DFT results

With r²SCAN, we obtain for YMg2Au2Zn2 (R-3m) a nearest neighbours (Au–Zn) of 2.60 Å, a nearest neighbours (Mg–Au) of 2.81 Å and a nearest neighbours (Y–Zn) of 3.13 Å.